DFT results

C4N5Se3 (P-1) was studied in DFT (LDA) (remark: doubtful: the average over energy may be far from the value at the Fermi level itself, and can even change the other way), where its DOS within ~0.4 eV of EF equals 0.189 states/eV per atom.
Measurements on unstrained CrN (phase not stated) find an ordered moment of 2.4 μB (for Cr, 77 K). CrN (I4/mmm) (-1% biaxial strain in the (110) plane) was studied in MVS, where its DOS within ~0.4 eV of EF equals 0.227 states/eV per atom and its maximum atom-resolved spin moment equals 2.650 Bohr magnetons.
Within DFT (r2SCAN), Zr₂MnIr₂NiAl₂ (Fmm2, #42) is found to have a DOS within ~0.4 eV of EF of 0.452 states/eV per atom.
Pd₈Pb₂Bi (C2/m, #12) was studied in hybrid DFT (HSE06), where its DOS within ~0.4 eV of EF equals 0.359 states/eV per atom.